First-principles data

crystal	space group	functional	result
Ba3W2O9	R-3c	DFT (r2SCAN)	density 7.36 g cm⁻³; signed distance to the hull of all other phases (positive above) 0 meV per atom; E_coh 6.32 eV atom⁻¹
Na2TiTeO6	Fm-3m	r2SCAN+rVV10	density 4.69 g cm⁻³; signed distance to the hull of all other phases (positive above) 39 meV per atom; E_coh 4.82 eV atom⁻¹
CrSiP	C2/m	DFT (r2SCAN)	density 4.75 g cm⁻³; E_coh 4.05 eV atom⁻¹
RbAlSiS4	I222	DFT-PBEsol	density 2.34 g cm⁻³